## MgZnGe2Te6 in Pm
DFT (PBE) results
remark: doubtful: it includes the strain energy of another functional's geometry
energy of mixing ΔE_mix (reference states: MgGeTe3 and ZnGeTe3, both in space group Pm): 2.261 meV atom⁻¹

## Mg3ZnGe4Te12 in Pm
DFT (PBEsol) results
remark: doubtful: the cell and its end members may not have kept one structure
energy of mixing ΔE_mix (reference states: MgGeTe3 and ZnGeTe3, both in space group Pm): 2.921 meV atom⁻¹